First-principles data

| Formula | Space group | Case | Functional | Remark | Result |
|---|---|---|---|---|---|
| Si(100)-(2×1), with one H on each dimer atom, then modified (added HCl: 3.4 per nm²) | - | recoil ejection of H from the surface, kick along the outward normal to the H atom, which has 1 H-Si bond to the surface and lies 2.10 Å below the highest atom, 1.18 nm² cell at 0 K | r2SCAN | - | r(H–Si) of the bond to the substrate prior to the kick 1.49 Å; Bader partial charge on the recoil hydrogen atom before it is kicked -0.61 e |
| hydroxylated wurtzite ZnO(0001) surface with 5.6 OH per nm² in bridge sites | - | surface O atom (bonded to H and Zn, and to Ga of the adsorbate; 0.5 Å above the adsorbate-free surface's top heavy atom) beside the adsorbed product of the step O-GaMe2* + H2O → O-GaMe(OH)* + CH4 (earlier: GaMe3 binds at O-H and loses Me as CH4), coverage 0.92 × 10¹⁴ cm⁻² | r2SCAN ΔSCF on r2SCAN+rVV10 geometries | its lab check passed, but had no case like this; the slab has an unscreened polarization field; the product may have lower forms | final-state (screening) contribution to the O 1s binding energy shift from the substrate line 1.16 eV |
| H-precovered InN(0001̄) | - | reaction Al(CH3)3(g) + H* → Al(CH3)2* + CH4(g) (exchange with a surface group; the molecule's C atom bonds to the surface group's H atom, and the rest of the molecule stays on the surface) at a surface N atom, θ_H = 0.75 ML, cell area 1.30 nm² | HSE06-D3(BJ)//r2SCAN+rVV10 | not checked against measurements | reactant adsorption energy (negative if bound) -2.62 eV; overall reaction energy, from separated reactants to separated products -1.26 eV; ΔE_rxn from the separated reactants to the adsorbed products, prior to desorption -1.50 eV; desorption energy E_des (gaseous product) 0.24 eV |
| bare (110)-oriented Mo | - | band of the symmetric C-H stretch of CH2 bonded to C and three Mo (one mode per cell) at the reacting site after the step ZnEt2 → ZnEt* + Et*, simulation cell of 1.1 nm² | rev-vdW-DF2 | not checked against measurements; the product may have lower forms | infrared band strength per cell for out-of-plane polarisation 0.1 km/mol |
| Si₀.₅Ge₀.₅(100) terminated by Si(OH)–Ge(H) dimers, on alternate sides of the row | - | etch step (*GeH)(*Si)2Si(OH) + HCl(g) → (*GeH)(*Si)SiCl(OH) + *SiH (HCl breaking the Si-Si back bond), Si site with starting neighbours O 1.66 Å, Si 2.35 Å, Si 2.37 Å, Ge 2.47 Å, cell area 1.22 nm² | rev-vdW-DF2//r2SCAN+rVV10 | r2SCAN+rVV10 missed its lab check on barriers; a lower path may exist; one random arrangement of the alloy | activation energy from the adsorbed state 1.44 eV; energy of the TS referenced to the separated reactants 0.98 eV; activation energy of the reverse reaction 1.58 eV |
| MgO | - | Re_Mg defect, -1 charge state, 1 × 10²⁰ defects per cm³, at 300 K within the relaxation time approximation, excluding scattering by free carriers | HSE06 (partly with r2SCAN force constants) + T-matrix and Boltzmann transport | the same calculation in r2SCAN missed its lab check on dopants that give free carriers; the defect's scattering is probably a little low | cut-off frequency below which phonon modes account for 50% of the lattice heat conduction 6.9 THz; phonon mean free path (MFP) at which cumulative κ reaches 50% of the total 16 nm |
| Si₂₈B₆P₄O₇₅ model of BPSG with three B and two P for every 14 Si | - | reaction Si-O + H2S → Si-SH + H-O of one molecule with one Si-O bond, at one 1.66 Å bond selected for a low transition-state energy, attacked Si coordinated by 4 O, leaving O by 1 P and 1 Si, Si–O–P angle 123° | transition-state theory on r2SCAN+rVV10 | not checked against measurements; the glass is a bond-switching model; other bonds change too; includes a lasting rearrangement of the glass; no tunnelling or back reaction | reaction rate per bond at 400 °C in equilibrium with a gas reservoir at 1 bar (log10 of the value in s⁻¹) -3.2; reaction rate per bond at 900 °C in equilibrium with a gas reservoir at 1 bar (log10 of the value in s⁻¹) 0.4 |
| metathesis reaction Zr(C₂H₅)F₃ + Zn(C₂H₅)₂ → Zr(C₂H₅)₂F₂ + Zn(C₂H₅)F in the gas phase | - | - | collision-limit rate theory on PW6B95-D3(BJ)//ωB97X-D3(BJ) | not checked against measurements; no saddle was found, and the real rate may be far lower | log10 of the upper-bound bimolecular rate constant in cm³/(molecule·s) at 100 °C (high-pressure limit) -25.0; log10 of the upper-bound bimolecular rate constant in cm³/(molecule·s) at 200 °C (high-pressure limit) -21.7; log10 of the upper-bound bimolecular rate constant in cm³/(molecule·s) at 300 °C (high-pressure limit) -19.5; log10 of the upper-bound bimolecular rate constant in cm³/(molecule·s) at 400 °C (high-pressure limit) -18.0 |
| aqueous [Ge(C₄H₄O₅)(OH)₃]⁻ ion | - | trigonal bipyramidal, singlet, ligand bound by 1 alcohol O and 1 carboxyl O, protonated at carboxyl O; ligand, in any protonation state: L-malate | B3LYP-D4/C-PCM with no outer waters | - | O–H distance for the bond involving the most positive hydrogen atom 0.970 Å; ZPVE 340.0 kJ mol⁻¹; germanium coordination number (CN) 5 |
| clean AlSb(110) surface | - | reaction PH3(g) → PH2* + H* (dissociative adsorption; PH2 goes to the Al atom and H to the Sb atom) at two bonded surface atoms (bare Al and bare Sb), surface supercell of 1.61 nm² | rev-vdW-DF2//r2SCAN+rVV10 | not checked against measurements | reactant adsorption energy (negative if bound) -0.85 eV; energy of the product relative to the separated reactants -0.15 eV; energy of reaction from isolated reactants to product, at the best site identified -0.45 eV |
| F on O's site in amorphous InGaZnO4 (cooled at 270 K/ps) | - | mean over sites | HSE06 | a learned potential made the glass; not checked against measurements; a lower hop is often missed; one hop doesn't show how mobile it is | smallest single-hop migration energy barrier for F at charge +1 1.31 eV |
| TeZn | - | Sn_Zn defect, energetically preferred configuration in each charge state | HSE06 | not checked against measurements | relaxation volume in charge state +2 with the Fermi level at the valence band maximum 25.5 Å³; V_rel (q = +2, EF = CBM) 60.5 Å³; biaxial strain coefficient of the formation energy ((001) plane, tensile strain positive) in charge state +2, Fermi energy at the valence-band maximum -70 meV/%; linear coefficient of E_f(ε) for uniaxial stress in the [110] direction, ε > 0 in tension, charge state +2, εF at the VBM -35 meV/% |
| C interstitial near the nitrided SiO₂/4H-SiC interface on the polar faces | - | 5.6 Å into the amorphous SiO2 from interface 1, the Si face, (0001), of 4H-SiC against nitrided SiO2, bonded to 1 O + 1 Si at charge +2, bonded to 1 O + 2 Si at charge -1 | HSE06 | one site in one model; this method missed its lab check | Fermi contact term of the C1̄3 hyperfine interaction on the highest-spin-density atom, charge state -1 46.6 MHz |
| an extra H atom in amorphous W36Si14N50 | - | in one cell, at the highest saddle of the easiest endless path, with nearby atoms N 1.26, W 1.84, N 2.20 Å away, without zero-point energy | PBEsol on rescaled r2SCAN geometries | not checked against measurements; for H in metallic glasses such barriers are mostly above the measured ones; a learned potential made the glass | activation energy of permeability (per atom, from H₂ gas) 0.90 eV; Ea for diffusion 1.37 eV |
| CoSi | P213 | S trapped at a vacancy of Si | PBEsol on rescaled r2SCAN geometries | not checked against measurements; the small cell strains the interstitial, raising its energy | log₁₀(N_vac/N_host) for a trapped S fraction of 0.5 at T = 100 °C -103.0; log₁₀(N_vac/N_host) for a trapped S fraction of 0.5 at T = 400 °C -57.2; log₁₀(N_vac/N_host) for a trapped S fraction of 0.5 at T = 800 °C -36.0 |
| amorphous Ga-Zn oxide (Ga:Zn = 1:5) | - | Zn atom (with a share of the trapped electrons; neighbours O at 1.99, 1.99 and 2.00 Å; nearest metal Ga at 2.38 Å; 2.64 Å from the defect) at an O vacancy holding one H (charge -1; as H on metal; the missing O was bonded to 1 Ga and 3 Zn; nearest metals Ga at 1.7 Å, Zn at 1.8 Å, Zn at 2.3 Å, Zn at 2.6 Å and Zn at 3.1 Å) | LAK on r2SCAN geometries | such values missed their lab check; a learned potential made the glass; it may ionize in a larger cell; metals trap two of the electrons, and in HSE06 such forms are almost never as stable as charge +1 | C_Q (e²qQ/h) of ⁶⁷Zn -10.6 MHz; EFG tensor asymmetry 0.54 |
| cyclo[C(CH₂CH₃)(SiI₂)CHCHCHCH]* → (EtCp)* + SiI₂* on the Ni/Si-terminated NiSi(010) surface (axes b < a < c) | - | - | r2SCAN+rVV10//rev-vdW-DF2 | not checked against measurements | reaction energy for separately adsorbed reactants and products -0.57 eV |
| AsIn | #216 | under uniaxial tension along [211], all other stress components relaxed | r2SCAN | this method missed its lab check | ideal tensile strength (first maximum of the true stress) 10.5 GPa; ideal strength to Young's modulus ratio 0.135 |
| Pb-doped InGaZnO₄ (R3m, 6.25% of Ga sites, 7.7×10²⁰ cm⁻³) | - | crystalline, Ga and Zn in distinct layers, ordered neutral dopants, lattice constants fixed at pristine r2SCAN values, SOC neglected | TASK on r2SCAN geometries | not checked against measurements; the conduction band edge is ill-defined | energy shift of the lowest minority-spin split CBM level relative to the undoped host -0.702 eV; spectral weight carried by the lowest level split from the bottom of the conduction band, for minority spin 54 %; ΔE_CBM (doped − undoped, 2nd-lowest sublevel, minority spin) 0.558 eV; minority-spin spectral weight carried by the second-lowest level arising from the splitting of the conduction band minimum (CBM) 46 % |
| aqueous cleavage of the In-O bond of [In(OH)3-OSi(OH)3]⁻ (a cluster model of a silicate of In) by H2O2 (keeping its O-O bond) | - | microsolvated by 3 extra waters, 1 mol/L etchant, metal binds the entering ligand first | ωB97M-V/C-PCM//B3LYP-D4 | this method missed its lab check; the change with temperature is unreliable; the metal has fewer neighbors than in many solids, so may react far more easily than its film; the metal may hold too few waters; ωB97M-V's barriers on metals are below measured ones; forms with a further bridge, which can be much lower, were left out | log10(k_Eyring/s⁻¹) per bond at 80 °C with 1 mol/L etchant 6.0 |
| S/4H-SiC(112̄0) at 0.9 S per nm², starting from the bare surface | - | cell area 1.07 nm² | rev-vdW-DF2//r2SCAN+rVV10 | r2SCAN+rVV10 missed its lab check on level shifts | vacuum level shift relative to the unmodified surface, referenced to the electrostatic potential deep in the slab 0.03 eV |
| amorphous phase of MgSiO₃ | - | one N2 molecule | r2SCAN on r2SCAN+rVV10 geometries | not checked against measurements; a learned potential made the glass; in some cells a lower path may be missing, or the top is approximate, as no saddle converged, or counted from a lower form of the glass, or one of the path's saddles is unconfirmed, so the barrier may be too low | energy barrier for permeation from the gas phase to the highest saddle point on the most favourable path through the glass, median across 5 simulation cells 3.30 eV; migration barrier from the lowest-energy site to the highest saddle point on the most favorable path through the glass, median across 5 simulation cells 3.21 eV |
| InP | - | V_P-Sn_In, charge +1, spin 1/2, about Cs symmetry, nucleus: In with 4 P at 2.55 to 2.57 Å, 7.22 Å from the atom with the most spin | r2SCAN on HSE06 geometries | this charge is never the stable one | atomic spin population (Voronoi partitioning) 0.007 electrons |
| W | Im-3m | ordered alloy with Li on 1 of 16 W sites, neutral W15Li cell of symmetry Pm-3m, in tension along [100], other stresses relaxed | r2SCAN | - | true stress at 15% tensile strain 28.2 GPa; true stress at 17.5% tensile strain 27.5 GPa |